Simulation summary

With r2SCAN+rVV10, we obtain for PtNi2B (Cmcm) a formation energy per atom of -0.24 eV atom⁻¹. Calculations on orthorhombic Ga6Al2PNAs6 (Amm2, #38) with MS0 (remark: doubtful: it includes the strain energy of another functional's geometry) yield a formation energy per atom of -0.41 eV atom⁻¹. With r²SCAN, we obtain for trigonal Ti2Co5Ag3 (P3m1, #156) (remark: doubtful: it includes the strain energy of another functional's geometry) a formation energy per atom of 0.29 eV atom⁻¹. Calculations on orthorhombic CsCuSe (Cmcm, #63) with HSE yield a formation energy per atom of -0.88 eV atom⁻¹. With MACE-MPA-0 (machine-learned potential), we obtain for tetragonal Y2PtAl (P4/mmm, #123) a formation energy per atom of -0.81 eV atom⁻¹. Calculations on tetragonal Sc4Ti4Si3Ge (I4mm, #107) with GGA-PBEsol yield a formation energy per atom of -0.75 eV atom⁻¹. With PET-OMat-S (machine-learned potential), we obtain for La3Pt2Ge4 (C2/m) a formation energy per atom of -1.02 eV atom⁻¹. Calculations on Cd2GeAs4 (Pnma) with optB88-vdW (remark: doubtful: it includes the strain energy of another functional's geometry) yield a formation energy per atom of -0.06 eV atom⁻¹. With r²SCAN, we obtain for GaAlPSb (Cm) a formation energy per atom of -0.36 eV atom⁻¹. Calculations on BaMgCdPAs (Cmc21) with MS0 yield a formation energy per atom of -0.77 eV atom⁻¹. With LDA, we obtain for monoclinic PdAuAg4 (C2/m, #12) (remark: doubtful: it includes the strain energy of another functional's geometry) a formation energy per atom of -0.03 eV atom⁻¹. Calculations on tetragonal LaInOSe2 (P4/nmm, #129) with GGA-PBEsol yield a formation energy per atom of -1.84 eV atom⁻¹. Calculations on monoclinic NbWTe4 (Cm, #8) with r2SCAN+rVV10 (remark: doubtful: it includes the strain energy of another functional's geometry) yield a formation energy per atom of -0.29 eV atom⁻¹. With r²SCAN, we obtain for monoclinic Au2Pd3Sn2 (C2/m, #12) a formation energy per atom of -0.31 eV atom⁻¹. Calculations on monoclinic Ca3Hg2As3P (Cm, #8) with GGA-PBEsol yield a formation energy per atom of -0.73 eV atom⁻¹. Calculations on orthorhombic ordered CdS0.75Se0.25 (Pmmm, #47) with MACE-MPA-0 (machine-learned potential) yield a formation energy per atom of -0.50 eV atom⁻¹. With MS1, we obtain for TaTi2Mo5 (P42/mmc) (remark: doubtful: it includes the strain energy of another functional's geometry) a formation energy per atom of -0.10 eV atom⁻¹. Calculations on Cs2AlH4F (P4/mmm) with r²SCAN yield a formation energy per atom of -0.94 eV atom⁻¹. Calculations on V6TeSe3 (Amm2) with r2SCAN+D3(BJ) yield a formation energy per atom of -0.51 eV atom⁻¹. With r2SCAN+SOC, we obtain for tetragonal Ba4AgIn (P4/mmm, #123) (remark: doubtful: it includes the strain energy of another functional's geometry) a formation energy per atom of -0.28 eV atom⁻¹. With TM, we obtain for tetragonal Ti2NbZn (I4/mmm, #139) (remark: doubtful: it includes the strain energy of another functional's geometry) a formation energy per atom of -0.07 eV atom⁻¹. With HSE, we obtain for hexagonal Ir2B3 (P63/mmc, #194) (remark: doubtful: it includes the strain energy of another functional's geometry) a formation energy per atom of -0.19 eV atom⁻¹. Calculations on hexagonal Ti2Co3Si (P63/mmc, #194) with SOGGA (remark: doubtful: it includes the strain energy of another functional's geometry) yield a formation energy per atom of -0.70 eV atom⁻¹. With revTPSS, we obtain for Na4Al2Sc2Te3Se5 (Cm) (remark: doubtful: it includes the strain energy of another functional's geometry) a formation energy per atom of -1.18 eV atom⁻¹.